First-principles data

Calculations on hexagonal Au4LaSn (P6/mmm) with hybrid DFT (HSE06) yield a calculated band gap of 0.0 eV.

With DFT (PBEsol), we obtain for tetragonal Mg2PtSn (P4/mmm) a resistivity times mean free path, ρλ (along c) of 11.91 10⁻¹⁶ Ω m².

With PET-OMAD-S (machine-learned potential), we obtain for 4H-carborundum (+3% biaxial strain in the (10-10) plane, other dimensions held) an energy relative to the unstrained cell of 30.20 meV/atom and a mean in-plane stress, positive in tension of 14.70 GPa.

With N12, we obtain for orthorhombic BaCd2S3 (Immm) (remark: without LO-TO splitting) a highest zone-center phonon frequency of 256 cm-1.

With DFT (PBEsol), we obtain for hexagonal KScTe2 (P63/mmc) a calculated band gap of 0.7 eV.

With PET-OMAD-S (machine-learned potential), we obtain for Al3PAsSb (Cm) a shear modulus (Hill average) of 35.29 GPa, a Young's modulus (Hill average) of 89.68 GPa, a Poisson's ratio (Hill average) of 0.271, a Vickers hardness (empirical estimate) of 5.329 GPa, a longitudinal speed of sound in a polycrystal of 5.596 km/s and a transverse speed of sound in a polycrystal of 3.139 km/s.

With hybrid DFT (HSE06), we obtain for monoclinic Cd3PbSSe3 (Cm) a calculated band gap of 2.1 eV.

Calculations on 3R-WSe2 (R3m) (-0.5% biaxial strain in the (0001) plane) with rev-vdW-DF2 yield a strain normal to the (0001) plane of 0.275 %.

With DFT (r2SCAN), we obtain for tetragonal CoRh2Ta (P4/mmm) a volume of 14 Å³/atom.

With DFT (r2SCAN), we obtain for tetragonal B2Co2Ta (I4/mmm) a lattice constant a of 3.353 Å, a lattice constant c of 8.423 Å, a density of 11.23 g/cm³, a mean distance to the nearest neighbour of 2.065 Å, a shortest distance from Ta to its first shell of neighbours of 2.543 Å and a longest distance from Ta to its first shell of neighbours of 2.692 Å.

Calculations on tetragonal CuPd5Ti2 (I4/mmm) (-1.2% biaxial strain in the (001) plane) with HSEsol yield a calculated band gap of 0.0 eV.

Calculations on rhombohedral Al3VZr2 (R-3m) (-1.2% uniaxial strain along [0001]) with hybrid DFT (HSE06) (remark: doubtful; without LO-TO splitting) yield a highest zone-center phonon frequency of 457 cm-1.

With DFT (LDA), we obtain for tetragonal Pt8Zr (I4/mmm) (remark: doubtful: it includes the strain energy of another functional's geometry) a formation energy of -0.5 eV/atom.

With DFT (r2SCAN), we obtain for tetragonal CdCu2S4Ti (I-42m) (-0.5% uniaxial strain along [100]) a lowest optical phonon at the zone centre (negative if imaginary) of 61.84 cm⁻¹.

Calculations on CaYSe2 (R-3m) with DFT (PBEsol) yield a density of states within about 0.2 eV of the Fermi level of 0.356 states/eV per atom, a mean Fermi velocity of 6.450 10⁵ m/s, a shear modulus (Hill average) of 41.68 GPa, a Young's modulus (Hill average) of 103.8 GPa, an elastic constant C11 of 121.3 GPa and an elastic constant C12 of 33.42 GPa.

With M05, we obtain for trigonal CaMg2Sb2 (P-3m1) a calculated band gap of 1.9 eV.